Calculated properties

At the transition-state theory on rev-vdW-DF2//r2SCAN+rVV10 (no better than guessing on published processes) level, the initial uptake of tricarbonyl(trimethylenemethane)ruthenium with no inhibitor on clean Ta(110) compared with amorphous SiO2 with an OH density of 4.1 nm⁻² (precursor pressure at the surface 10 Pa) (remark: this method missed its lab check on sticking probabilities; first steps on ideal surfaces, not a film's selectivity; one patch of a glass that a learned potential made; the reference surface relaxed to a lower form; the slab has a lower form; this approach missed its lab check on selectivity; uptake on Ta(110) may be too high) shows a log10 of the ratio of the uptake rate on Ta(110) to that on SiO2 at 150 °C of 8.7.
At the transition-state theory on r2SCAN+rVV10 level, the reaction C11H26NSi* + H2O → C11H27NSi + OH* at a full inhibitor layer of (dimethylamino)dimethyl(octyl)silane (bound by SiMe2(nOct)(NMe2) → SiC11H26N* + CH3*; 1.3 per nm²) on clean tungsten (110) surface (1.48 nm² supercell, gas pressure 10 Pa) (remark: this method missed its lab check on layers' densities and losses; crowded by its periodic images; the products lie above the transition state; with estimated vibrations) shows an activation energy of the reaction from the adsorbed state, from the local Arrhenius slope at 250 °C of 0.49 eV, a log₁₀ of the Arrhenius prefactor for the surface reaction starting from the adsorbed state, in s⁻¹, at 250 °C of 13.1, a log10[k(250 °C)/s⁻¹] for the adsorbed precursor state reacting of 8.4 and a log10 γ (γ = reaction probability per collision) at 250 °C of -13.0.